Simulation summary

Q: What does r²SCAN give for interstitial Li in Gd2Mo3O12 (P-421m)?
A: The volume that one added Li atom takes up is -27.6 Å³ and the change of the cell's net moment with one Li atom added is 0.91 μB.

Q: What does HSE06 give for Ta3O6N (Cm)?
A: The energy of formation is -2.67 eV/atom.

Q: What does r²SCAN give for WC-type zirconium monosulfide (P-6m2, #187)?
A: The shear modulus is 92 GPa and the Young's modulus is 229 GPa.

Q: What does r²SCAN give for DyCu2Ga2 (I4/mmm)?
A: The shear modulus is 37 GPa and the Young's modulus is 99 GPa.

Q: What does HSE06 give for CaTa$_2$O$_4$ (Pbcm, #57)?
A: The calculated least direct gap is 2.49 eV, the calculated band gap with spin-orbit coupling is 2.10 eV, the density is 8.87 g/cm³ and the energy above competing phases is 25 meV/atom.

Task: estimate the r²SCAN result for Bi$_{15}$PdSc$_{16}$S$_{48}$ (P1, #1).
Answer: volume 23.7 Å³/atom

Q: What does r2SCAN+rVV10 give for Sc$_4$Sb$_2$O (I4/mmm, #139)?
A: The shear modulus is 44 GPa and the Young's modulus is 113 GPa.

Q: What does LDA give for Ir$_2$Si (Pnma, #62)?
A: The energy of formation is -0.51 eV/atom.

Task: estimate the r2SCAN+rVV10 result for Y2OBr2 (P-3m1).
Answer: barrier to sliding 0.98 meV/Å² and barrier to sliding, at the harder gap if there are two 0.98 meV/Å²

Task: estimate the r²SCAN result for Bi$_2$Os$_2$O$_7$ pyrochlore.
Answer: bulk modulus 198 GPa

Q: What does GGA-PBEsol give for the (10-11) surface plane of Ti$_5$Al$_2$C$_3$ MAX phase?
A: The surface energy is 2.43 J/m2.

Task: estimate the r²SCAN result for Ti4MoTe4 (I4/m).
Answer: net moment 0.00 μB/atom

Q: What does r2SCAN+rVV10 give for K2Zn3S4 (Ibam)?
A: The shear modulus is 16 GPa and the Young's modulus is 43 GPa.

Q: What does r²SCAN give for Ba$_{24}$PoTe$_{15}$O$_{72}$ (P3m1, #156)?
A: The volume is 15.4 Å³/atom.

Task: estimate the r2SCAN+rVV10 result for Zr2TaGe2 (P4/mbm).
Answer: shear modulus 104 GPa and Young's modulus 255 GPa

Q: What does r2SCANh give for Mg$_{18}$Zn$_8$TiO$_{27}$ (R-3m, #166)?
A: The energy of formation is -2.54 eV/atom.

Q: What does r2SCAN+rVV10 give for Sr$_4$Bi$_3$ (I-43d, #220)?
A: The shear modulus is 17 GPa and the Young's modulus is 43 GPa.

Task: estimate the the study of a defect (r2SCAN, against HSE06's band edges) result for the Co$_{\mathrm{i}}$ defect in hexagonal lanthanum(III) oxide.
Answer: defect's formation energy in mid-gap, under the growth that favours it 2.53 eV and interstitial's formation energy in mid-gap, from its element 2.53 eV

Q: What does G0W0 with spin-orbit coupling give for Cs$_2$AsTe$_3$ (P2$_1$/c, #14)?
A: The calculated band gap is 1.74 eV.

Task: estimate the r²SCAN result for Ba$_8$IrO$_2$ (C2/m, #12).
Answer: calculated band gap 0.00 eV

Task: estimate the r²SCAN result for the (01-11) surface plane of GaGeSb (P-3m1, #164).
Answer: adsorption energy of whole CO2 in r2SCAN -0.25 eV

Task: estimate the r²SCAN result for spinel trigermanium tetranitride.
Answer: calculated band gap 2.64 eV

Task: estimate the r²SCAN result for Sr$_5$La$_5$CuNi$_4$O$_{20}$ (P1, #1).
Answer: volume 13.0 Å³/atom

Task: estimate the r²SCAN result for the (001) surface plane of Fe$_5$Co (Cmmm, #65).
Answer: surface energy 2.63 J/m2

Task: estimate the r2SCAN+rVV10 result for Hg$_4$MnAl$_2$Te$_8$ (I-4m2, #119).
Answer: elongation of the equilibrium shape 1, flatness of the equilibrium shape 1.012, share of the equilibrium shape on its main form of face 39 %, mean surface energy of the equilibrium shape 0.34 J/m², formation energy of a 5 nm particle -0.254 eV per atom and sphericity of the equilibrium shape 0.93

Q: What does r²SCAN give for the (100) surface plane of rocksalt lead sulphide?
A: The ionization energy is 4.41 eV.
Experimentally, PbS (Fm-3m) has an ionisation energy of 5 eV (photoemission threshold).

Q: What does r2SCAN+rVV10 give for the V$_{\mathrm{S}}^{×}$ defect in HgBeS$_2$ (I-42d, #122)?
A: The change of the net moment by a vacancy is 0.00 μB.

Task: estimate the r²SCAN result for ScReAl (Imma, #74).
Answer: volume 17.1 Å³/atom

Q: What does band alignment (HSE06, as a correction to r2SCAN+rVV10) give for the (110) surface plane of Sr$_2$CaZr$_3$O$_9$ (P4/mmm, #123) (atoms: as cut, against: water)?
A: The margin for making hydrogen at pH 7 by HSE06 is -0.35 eV, the margin for making oxygen at pH 7 by HSE06 is 4.00 eV and the limiting margin for splitting neutral water by HSE06 is -0.35 eV.

Q: What does r²SCAN give for the (10-10) surface plane of Zr$_7$Co$_3$ (P6$_3$mc, #186) (remark: on (10−10), with the saddle 0.27 eV below the gas)?
A: The barrier to splitting gaseous H2 in r2SCAN is 0 eV.

Task: estimate the r²SCAN result for FePt$_7$N$_{16}$ (R-3, #148).
Answer: density 12.36 g/cm³, energy above competing phases 424 meV/atom and cohesive energy 4.69 eV/atom

Q: What does r²SCAN give for Co$_2$Al$_3$ (P-3m1, #164)?
A: The volume is 13.4 Å³/atom.